Q: What does r²SCAN+rVV10 give for the reaction Si-CH3 + HF → Si-F + CH4 of one molecule with one Si-CH3 bond in a-SiC:H with 42 at.% H (modeled as Si40C44H60) (at one 1.88 Å bond picked as typical, with the attacked Si bonded to 4 C, and the leaving C to 3 H and 1 Si at angles of 106°, 108° and 120° to the bond, in the product) (remark: the glass is a bond-switching model)?
A: The Si–F_mol distance at the attacked Si is 1.63 Å.